Al(CH₃)I₂/Mo(111) adsorption system
functional: rev-vdW-DF2
minimum adsorbate–surface Al–Mo distance: 2.66 Å
minimum adsorbate–surface C–Mo distance: 2.27 Å
minimum adsorbate–surface I–Mo distance: 2.73 Å
Al–C bond distance in the adsorbate: 2.19 Å
d_max(C-H) within the adsorbate: 1.11 Å
d_max(Al-I) within the adsorbate: 2.98 Å